Calculated properties

- clean Ti(0001), C atom (bonded to 6 Ti of the surface) of reacted Mo(CO)6 (split into C4MoO4 (on Ti), C (on Ti), O (on Ti) and CO (on Ti)), adsorbate coverage of 0.84 per nm²: r2SCAN+rVV10 (remark: other products may be lower) shortest C–Ti_surf bond distance 2.03 Å, maximum C–Ti bond distance to the substrate 2.14 Å, height above the topmost non-hydrogen atom of the adsorbate-free surface -1.2 Å